Simulation summary

## ScMgPd2 [Fm-3m]
r²SCAN results
N_3d(E_F) of Sc in states/(eV·Sc atom): 0.92
N_4d(E_F) of Pd in states/(eV·Pd atom): 0.17

## CsCl-type LiPd [No. 221]
r²SCAN results
N_4d(E_F) of Pd in states/(eV·Pd atom): 0.25